formula; symmetry; system; expt.; functional; remark; result
PtCo2SiGe; No. 38; at 4 GPa; -; GGA-PBEsol; -; total magnetic moment per atom 0.00 Bohr magnetons per atom
Al2CuCo; No. 139; +2% uniaxial strain along [110], other dimensions held; -; WC; -; density of electronic states g(E) within roughly 0.2 eV on either side of the Fermi level 0.490 states/eV per atom
ReSrF6; No. 166; -; -; HSE; -; "theoretical density 5.806 g/cm3; ⟨dNN⟩ 2.044 Å; a 7.283 Å; cell length c 7.243 Å; mean Sr-site bond distance (CN = 12) 2.759 Å"
Al5PdY; No. 123; -1% uniaxial strain along [100]; -; PET-OMAD-S (machine-learned potential); -; atomic volume 17.9 Å³/atom
ScGdSi; No. 139; -; -; r²SCAN; -; calculated electronic band gap 0.00 eV
ordered In0.125Ga0.375Al0.5Se; No. 156; -; -; MACE-MPA-0+D3(BJ) (machine-learned potential); -; atomic volume 25.2 Å³/atom
In6P3AsSb2; No. 156; -1% uniaxial strain along [0001]; -; r²SCAN; -; calculated electronic band gap 0.00 eV
SnIn2Rh2; No. 164; -; -; r2SCAN+SOC; -; calculated electronic band gap 0.00 eV
Ir2TiB4; No. 71; -; -; revTPSS; doubtful: it includes the strain energy of another functional's geometry; formation energy -0.56 eV atom⁻¹
α-boron oxide; -; -3% uniaxial strain along [0001]; unstrained B2O3 (α, hexagonal, P3121): band gap 9.0 eV; GGA-PBEsol; -; calculated electronic band gap 6.38 eV
RhSbS; No. 31; -; -; GGA-PBEsol; -; "density of electronic states g(E) within roughly 0.2 eV on either side of the Fermi level 0.050 states/eV per atom; Voigt–Reuss–Hill shear modulus 68.69 GPa; modulus of elasticity (Hill average) 176.4 GPa; ν_VRH 0.284; speed of sound (longitudinal, polycrystalline) 5.475 km s⁻¹; vt (polycrystal) 3.009 km s⁻¹"
hexagonal gadolinium oxide; -; +0.8% biaxial strain in the (11-20) plane; -; PET-OMat-S (machine-learned potential); -; "elastic strain energy 0.886 meV per atom; average in-plane normal stress (+ tensile, − compressive) 1.284 GPa"
AlNiCo2; No. 225; -; -; GGA-PBEsol; -; total magnetic moment per atom 0.59 Bohr magnetons per atom
C4H12Si; No. 62; at 8 GPa; -; DFT-LDA; -; hole effective mass (harmonic mean over directions) 1.266 m₀
Ni3PdB2; No. 42; +2% uniaxial strain along [100]; -; SCAN; -; density of electronic states g(E) within roughly 0.2 eV on either side of the Fermi level 0.525 states/eV per atom
C5FeSe5; No. 15; -; -; evGW0@r2SCAN; -; calculated electronic band gap 2.90 eV